DFT results

* CaNaAsO$_4$ (space group Pnma, No. 62): r2SCAN κ$_L$ along the highest-κ direction at 300 K (r2SCAN, BTE) 4.17 W/mK
* SnZrO$_4$ (space group Cmmm, No. 65): r2SCAN κ$_L$ along the highest-κ direction at 300 K (r2SCAN, BTE) 39.19 W/mK
* stannite Cu2CdSiTe4 (space group I-42m): r²SCAN+rVV10 κ$_L$ along the highest-κ direction at 300 K (r2SCAN, BTE) 5.37 W/mK
* Ga$_4$HgSb$_4$Te (space group R3m, No. 160): r2SCAN κ$_L$ along the highest-κ direction at 300 K (r2SCAN, BTE) 4.81 W/mK
* rhombohedral FeF3 (space group R-3c), temperature: 300, grain: 20: r2SCAN (remark: without scattering by spins) κ$_L$ along the highest-κ direction at 300 K (r2SCAN, BTE) 7.21 W/mK, isotopically pure average lattice thermal conductivity at 300 K (r2SCAN, BTE) 5.71 W/mK, κ$_{lat}$ along the a axis at 300 K from the phonon Boltzmann equation in r2SCAN 4.96 W/mK, lattice thermal conductivity along the b axis at 300 K (BTE, r2SCAN) 4.96 W/mK, phonon thermal conductivity along the c axis at 300 K from r2SCAN Boltzmann transport calculations 7.21 W/mK
* InCdPSe (space group Pmn2$_1$, No. 31), temperature: 300: r²SCAN+rVV10 κ$_L$ along the highest-κ direction at 300 K (r2SCAN, BTE) 8.77 W/mK, isotopically pure average lattice thermal conductivity at 300 K (r2SCAN, BTE) 7.58 W/mK, Γ$_{4ph}$/Γ$_{total}$ of heat-carrying phonons at 300 K (r2SCAN, BTE) 21.6 %, phonon mean-free-path at a normalised accumulated thermal conductivity of 0.5 at 300 K (Peierls–Boltzmann equation, r²SCAN) 170.5 nm, κ$_{lat}$ along the a axis at 300 K from the phonon Boltzmann equation in r2SCAN 8.77 W/mK, lattice thermal conductivity along the b axis at 300 K (BTE, r2SCAN) 6.03 W/mK
* Er2GeO5 (space group P21/c): r2SCAN κ$_L$ along the highest-κ direction at 300 K (r2SCAN, BTE) 4.54 W/mK
* HgZn3Te4 (space group I-42m), temperature: 300: r2SCAN κ$_L$ along the highest-κ direction at 300 K (r2SCAN, BTE) 2.87 W/mK, isotopically pure average lattice thermal conductivity at 300 K (r2SCAN, BTE) 2.83 W/mK, Γ$_{4ph}$/Γ$_{total}$ of heat-carrying phonons at 300 K (r2SCAN, BTE) 22.5 %, phonon mean-free-path at a normalised accumulated thermal conductivity of 0.5 at 300 K (Peierls–Boltzmann equation, r²SCAN) 63.8 nm, κ$_{lat}$ along the a axis at 300 K from the phonon Boltzmann equation in r2SCAN 2.87 W/mK, lattice thermal conductivity along the b axis at 300 K (BTE, r2SCAN) 2.87 W/mK
* Hg$_2$MgTe$_3$ (space group Cc, No. 9): r²SCAN+rVV10 κ$_L$ along the highest-κ direction at 300 K (r2SCAN, BTE) 0.49 W/mK
* K2ZnSnTe4 (space group I-42m): r2SCAN κ$_L$ along the highest-κ direction at 300 K (r2SCAN, BTE) 2.19 W/mK
* GaMg$_2$AgS$_4$ (space group Pmn2$_1$, No. 31), temperature: 300: r²SCAN+rVV10 κ$_L$ along the highest-κ direction at 300 K (r2SCAN, BTE) 2.73 W/mK, isotopically pure average lattice thermal conductivity at 300 K (r2SCAN, BTE) 2.71 W/mK, Γ$_{4ph}$/Γ$_{total}$ of heat-carrying phonons at 300 K (r2SCAN, BTE) 18.4 %, phonon mean-free-path at a normalised accumulated thermal conductivity of 0.5 at 300 K (Peierls–Boltzmann equation, r²SCAN) 70.6 nm, κ$_{lat}$ along the a axis at 300 K from the phonon Boltzmann equation in r2SCAN 2.68 W/mK, lattice thermal conductivity along the b axis at 300 K (BTE, r2SCAN) 2.64 W/mK
* Ga$_2$GeS (space group I$\bar{4}$2d, No. 122): r2SCAN κ$_L$ along the highest-κ direction at 300 K (r2SCAN, BTE) 9.36 W/mK